When the etch reaction Ir(s) + 2 Hacac(g) → Ir(acac)2(g) + H2(g) of solid iridium [Fm-3m] is calculated with RPBE//r2SCAN+rVV10 (remark: only r2SCAN+rVV10 has a lab check's verdict), the overall reaction energy per atom removed is 2.60 eV.

We ran r2SCAN with HSE06 band edges on Ru on B's site in Al7BN8 [Cm] (an ordered alloy, in the growth that favours it most, with chemical potentials relative to the elements of 0 eV for Ru and -1.72 eV for B) (remark: the host itself is unstable; the chemical potentials are unsure; not converged with the cell's size; an unsure finite-size correction; not checked against measurements) and found that its formation energy with Fermi level at valence band top (charge +3) is -1.71 eV and its formation energy with Fermi level at valence band top (charge -4) is 20.10 eV.

When D022-TiGa3 is calculated with RPBE + Boltzmann transport (remark: the same calculation in r2SCAN missed its lab check), the electron mean free path at 295 K, as ρλ over the phonon-limited resistivity (along a) is 10.8 nm, the electron mean free path at 295 K, as ρλ over the phonon-limited resistivity (along c) is 10.6 nm, the current-weighted electron mean free path at 295 K (along a) is 11.5 nm and the current-weighted electron mean free path at 295 K (along c) is 11.0 nm.

We ran vdW-DF2 on NF3 adsorbed on bare Pt(111) (coverage 0.94 per nm², intact) (remark: the same calculation in r2SCAN+rVV10 missed its lab check; at best metastable, as a reacted form is lower in r2SCAN+rVV10) and found that its adsorption energy (negative if bound) is -0.18 eV.

When SiCl3N(C(CH3)(NCH3))(CH3)* → SiCl2N(C(CH3)(NCH3))(CH3)* + Cl* on Si-terminated RhSi(011) (MnP-type, b < a < c) is calculated with harmonic transition-state theory on r2SCAN+rVV10//rev-vdW-DF2 (remark: the same calculation in rev-vdW-DF2 missed its lab check on barriers; the saddle is mainly another motion than the bond's breaking), the log10 of the backward rate constant in s⁻¹ (300 °C, per site at unit coverages) is -8.3 and the log10 of the reaction probability per collision from the gas (300 °C) is 0.0.

We ran ωB97M-V with measured sublimation enthalpies on the reaction MoOF4(g) + 3 CO(g) → Mo(s) + 2 CF2O(g) + CO2(g) (remark: this method missed its lab check) and found that its reaction enthalpy at 298 K is -0.12 eV.

We ran rev-vdW-DF2 on r2SCAN+rVV10 geometries on the reaction Hf-N + NH3 → Hf-NH2 + H-N of one molecule with one Hf-N bond in Hf2Si2O5N2 in the amorphous state (at one 2.38 Å bond picked as typical, with the attacked Hf bonded to 4 O and 2 N, and the leaving N to 2 Si and 2 Hf at angles of 94°, 96° and 141° to the bond) (remark: the same calculation in r2SCAN+rVV10 missed its lab check on reaction energies; a learned potential made the glass; other bonds change too; the search is unsure in glasses with a metal) and found that its reaction energy (from the free gas and the empty glass, negative if favourable) is 1.00 eV.

We ran r2SCAN+rVV10 on the reaction Si-O + NH3 → Si-NH2 + H-O of one molecule with one Si-O bond in amorphous Si36F8O68 representing fluorosilicate glass (SiOF) with 7 at.% F (at one 1.61 Å bond picked for a low transition state, with the attacked Si bonded to 1 F and 3 O, and the leaving O to 2 Si at an angle of 135° to the bond) (remark: the glass is a bond-switching model) and found that its zero-point correction to the transition-state energy (relative to the free gas and the empty glass) is 0.05 eV and its zero-point correction to the reaction energy (from the free gas and the empty glass) is 0.07 eV.